First-principles data

compound & case & functional & remark & result \\
\hline
amorphous InGaZnO4 of low density (5.53 g/cm³) & O atom (bonded to 1 In, 1 Ga and 2 Zn; 2.80 Å from the defect) at an O vacancy (charge 0; the missing O was bonded to 2 In and 1 Zn; nearest metals In at 1.6 Å, In at 1.9 Å, Zn at 3.4 Å, Zn at 3.4 Å and Zn at 3.5 Å) & DFT (r2SCAN) & such values missed their lab check; a learned potential made the glass; the sign means little, as η is near 1 & ¹⁷O C_Q -1.95 MHz; quadrupolar asymmetry 0.91 \\
reaction W((CH3)3CN)2* + O* → W(CH3C(CH2)(CH3)N)((CH3)3CN)* + OH* on W(110) & - & harmonic transition-state theory on optB88-vdW//rev-vdW-DF2 & the same calculation in rev-vdW-DF2 missed its lab check on barriers & log₁₀(k$_{1}$/s⁻¹), forward step, per site with θ = 1 for each adsorbed reactant, T = 200 °C -5.4; log₁₀(k$_{1}$/s⁻¹), forward step, per site with θ = 1 for each adsorbed reactant, T = 300 °C -2.4; log₁₀(k$_{1}$/s⁻¹), forward step, per site with θ = 1 for each adsorbed reactant, T = 400 °C -0.4 \\